Computed values

- bixbyite Y2O3, cobalt at the yttrium position, q = +2, S = 3, 6-coordinate Y site, mean Y–O distance 2.28 Å, near-C1 symmetry: DD-PBE0 on HSE06 geometries (remark: a lower, rearranged state exists) net spin on all the Co atoms 3.33 electrons, net spin on all the O atoms 2.67 electrons, net spin on all the Y atoms 0.01 electrons